At the r²SCAN level, amorphous Ta54Zr39La7 oxide (remark: a learned potential made the glass) shows a static dielectric constant of 20.771.
At the r²SCAN level, amorphous Ge14Sb9Te77 (at.%) (remark: a learned potential made the glass) shows a static dielectric constant of 33.565.
According to r²SCAN, a-TiO2–Nb2O5–Ga2O3–ZrO2 (77 mol% TiO2, 9.8 mol% Nb2O5, 5.2 mol% Ga2O3, 8 mol% ZrO2) (remark: a learned potential made the glass) has a static dielectric constant of 27.181.
At the r²SCAN level, amorphous Hf76La19Si5 oxide (remark: a learned potential made the glass) shows a static dielectric constant of 21.464.
According to r²SCAN, amorphous (SnO2)0.46(ZnO)0.28(WO3)0.17(SiO2)0.09 (remark: a learned potential made the glass) has a static dielectric constant of 12.219.
At the r²SCAN level, amorphous (ZnO)0.663(MgO)0.232(Ga2O3)0.061(In2O3)0.044 (remark: a learned potential made the glass) shows a static dielectric constant of 10.909.
At the r²SCAN level, amorphous (SiO2)0.857(P2O5)0.08(Al2O3)0.063 (remark: a learned potential made the glass) shows a static dielectric constant of 4.045.
According to r²SCAN, amorphous Si44B40Al16 oxynitride with 27% N (remark: a learned potential made the glass) has a static dielectric constant of 5.127.
According to r²SCAN, amorphous Si76Y13Al11 oxide (remark: a learned potential made the glass) has a static dielectric constant of 5.696.
At the r²SCAN level, amorphous (Ta2O5)0.7(Nb2O5)0.18(Bi2O3)0.12 (remark: a learned potential made the glass) shows a static dielectric constant of 21.163.
At the r²SCAN level, amorphous (ZnO)0.804(In2O3)0.087(WO3)0.109 (remark: a learned potential made the glass) shows a static dielectric constant of 15.866.
According to r²SCAN, amorphous Si0.47Al0.32B0.21O1.61N0.08 (remark: a learned potential made the glass) has a static dielectric constant of 4.841.
According to r²SCAN, amorphous Ge33As27Te22Se18 (at.%) (remark: a learned potential made the glass) has a static dielectric constant of 20.701.
At the r²SCAN level, amorphous Si42N31H27 at 2.262 g/cm³ (remark: a learned potential made the glass) shows a static dielectric constant of 7.984.
At the r²SCAN level, amorphous Sb50P11Se39 (remark: a learned potential made the glass) shows a static dielectric constant of 31.360.
At the r²SCAN level, amorphous (ZrO2)0.58(HfO2)0.23(SrO)0.19 (remark: a learned potential made the glass) shows a static dielectric constant of 22.122.
At the r²SCAN level, amorphous Si92H8 (2.391 g/cm3) (remark: a learned potential made the glass) shows a static dielectric constant of 17.075.
At the r²SCAN level, amorphous Sn80In20 oxide (remark: a learned potential made the glass) shows a static dielectric constant of 14.348.
At the r²SCAN level, amorphous Si0.51Al0.49O1.46N0.2 (remark: a learned potential made the glass) shows a static dielectric constant of 6.480.
At the r²SCAN level, amorphous Ge12As7S81 (at.%) (remark: a learned potential made the glass) shows a static dielectric constant of 5.551.
According to r²SCAN, amorphous Si55Al30Zn15 oxide (remark: a learned potential made the glass) has a static dielectric constant of 6.058.
According to r²SCAN, amorphous Si66Y27Mg7 oxynitride with 30% N (remark: a learned potential made the glass) has a static dielectric constant of 9.350.
At the r²SCAN level, amorphous Al2O3–ZrO2 (63.9 mol% Al2O3, 36.1 mol% ZrO2) (remark: a learned potential made the glass) shows a static dielectric constant of 12.597.
According to r²SCAN, amorphous (TiO2)0.347(Nb2O5)0.156(ZrO2)0.277(SiO2)0.22 (remark: a learned potential made the glass) has a static dielectric constant of 19.846.
According to r²SCAN, amorphous (SiO2)0.734(La2O3)0.266 (remark: a learned potential made the glass) has a static dielectric constant of 12.004.
According to r²SCAN, amorphous Al0.58Hf0.25Si0.17O1.26N0.3 (remark: a learned potential made the glass) has a static dielectric constant of 11.109.
At the r²SCAN level, amorphous Si93Y7 oxide (remark: a learned potential made the glass) shows a static dielectric constant of 4.334.
At the r²SCAN level, amorphous (Al2O3)0.471(SiO2)0.353(ZrO2)0.176 (remark: a learned potential made the glass) shows a static dielectric constant of 8.121.
At the r²SCAN level, amorphous Hf52Mg30Ta18 oxide (remark: a learned potential made the glass) shows a static dielectric constant of 18.424.
According to r²SCAN, amorphous Ge38Sb28Te34 (remark: a learned potential made the glass) has a static dielectric constant of 33.355.
According to r²SCAN, amorphous (HfO2)0.655(Al2O3)0.212(MgO)0.133 (remark: a learned potential made the glass) has a static dielectric constant of 13.937.
According to r²SCAN, amorphous Ta94Si6 oxide (remark: a learned potential made the glass) has a static dielectric constant of 16.709.